Computed values

With r2SCAN, we obtain for Al on Si's site with added H near the interface of nitrided SiO2 on the polar faces of 4H-SiC (0.5 Å into 4H-SiC from interface 1, Si face (0001) of 4H-SiC against nitrided SiO$_2$) (remark: one site in one model; not checked against measurements) an E$_{bind}$(H) w.r.t. H_i 4.9 Å into 4H-SiC, positive if bound, E$_F$ at CBM(4H-SiC) of 2.15 eV.